gaseous SbMe2(NCO)⁻ (doublet, anion of: (isocyanato)dimethylantimony) was studied in ωB97X-D3(BJ), where its Sb-C distance (center to ligand) equals 2.153 Å, its Sb-N distance equals 2.758 Å, its C-Sb-C angle equals 94 degrees and its C-Sb-N angle equals 80 degrees.

the SiBr4 + SiCl3 → SiBr3 + SiBrCl3 TS (abstraction, gas phase) (on the doublet potential energy surface) was studied in ωB97X-D3(BJ), where its Si-Br distance (breaking bond) equals 2.42 Å, its Si-Br Mayer bond order (breaking bond) equals 0.79, its Si-Br distance (forming bond) equals 2.49 Å and its Si-Br Mayer bond order (forming bond) equals 0.69.

a single Cl-for-Si substitution in the terminating Ni/Si plane of NiSi(010) (lattice parameters b < a < c, Cl moves off the lattice site on relaxation) was studied in r2SCAN+rVV10 on rescaled rev-vdW-DF2 geometries (remark: the same calculation in rev-vdW-DF2 missed its lab check on pure metals), where its substitution energy (Cl taken from gaseous HCl minus ½ H2, Si returned to solid Si) equals -0.69 eV and its segregation energy (from the like site 5.0 Å deep, negative if this site is favored) equals -3.92 eV.

Within GGA-PBEsol, a single Ru adatom on Mo(110) with 0.25 ML W substituted into the top layer (remark: not checked against measurements; the added element's arrangement is assumed) is found to have a hopping diffusion barrier in the easiest direction of 0.888 eV.